transition-state theory on optB88-vdW//r2SCAN+rVV10 (no better than guessing on published processes) gives the initial uptake of SiH2I2 after the inhibitor (dimethylamino)trimethylsilane (100 Pa; a layer with a one-molecule gap in each cell wherever it stays, which leaves SiOCH with none) on Si(100)-(2×1), with one H on each dimer atom versus methylated amorphous SiO2 (a model of SiOCH), with 2.8 Si-CH3 and 1.4 OH per nm² (precursor at 10 Pa) (remark: r2SCAN+rVV10 missed its lab check on sticking probabilities; first steps on ideal surfaces, not a film's selectivity; one patch of a glass that a learned potential made; the limits are for a further step that takes 1 s or no time; the slab may have a lower form; this approach missed its lab check on selectivity; uptake on H-terminated Si is rough) a lower limit of log10 of the uptake rate on H-terminated Si over that on SiOCH (250 °C) of -6.4, a lower limit of log10 of the uptake rate on H-terminated Si over that on SiOCH (400 °C) of -4.6, a lower limit of log10 of the uptake rate on H-terminated Si over that on SiOCH (550 °C) of -3.4, a upper limit of log10 of the uptake rate on H-terminated Si over that on SiOCH (250 °C) of -4.4, a upper limit of log10 of the uptake rate on H-terminated Si over that on SiOCH (400 °C) of -3.0 and a upper limit of log10 of the uptake rate on H-terminated Si over that on SiOCH (550 °C) of -2.1.